Calculated properties

beta-Si<sub>3</sub>N<sub>4</sub>, Au substituting for Si (Au<sub>Si</sub>), charge +1, spin 1, about C1 symmetry, nucleus: Au with 4 N at 1.94 to 2.14 Å, part of the defect, 1.94 Å from the atom with the most spin
functional: DFT-HSE06
remark: transition-metal guests' couplings missed their lab check; the orbital term is left out, and may be large
isotropic ¹⁹⁷Au hyperfine coupling a: -82.4 MHz
axial ¹⁹⁷Au hyperfine coupling b (A∥ = a + 2b): 9.26 MHz

Si, Au-F pair (Au<sub>Si</sub>–F<sub>i</sub>), charge 0, spin 1, about Cs symmetry, nucleus: Au with 5 Si at 2.41 to 2.96 Å and 1 F at 2.50 Å, part of the defect, 2.41 Å from the atom with the most spin
functional: PBEsol on HSE06 geometries
remark: transition-metal guests' couplings missed their lab check; the ground state is unsure; the orbital term is left out, and may be large
isotropic ¹⁹⁷Au hyperfine coupling a: -26.5 MHz
axial ¹⁹⁷Au hyperfine coupling b (A∥ = a + 2b): -6.31 MHz

wurtzite ZnO (space group P63mc), Au on Zn's site, charge 0, spin 1/2, about Cs symmetry, nucleus: Au with 3 O at 2.04 to 2.25 Å, part of the defect and with the most spin
functional: r²SCAN on HSE06 geometries
remark: transition-metal guests' couplings missed their lab check; the orbital term is left out, and may be large
isotropic ¹⁹⁷Au hyperfine coupling a: 200 MHz
axial ¹⁹⁷Au hyperfine coupling b (A∥ = a + 2b): -15.7 MHz